When a Ga atom (bonded to 4 O; to 5 O without the defect; 2.54 Å from the defect) at an O vacancy (charge 0; the missing O was bonded to 1 In, 2 Ga and 1 Zn; nearest metals Ga at 1.7 Å, Zn at 1.8 Å, In at 2.4 Å, Ga at 2.5 Å and Ga at 3.4 Å) in a-InGaZnO₄ at a low density of 5.53 g/cm³ is calculated with DFT-r2SCAN (remark: such values missed their lab check; a learned potential made the glass), the quadrupole coupling C_Q of ⁷¹Ga is 4.0 MHz and the field-gradient asymmetry η is 0.51.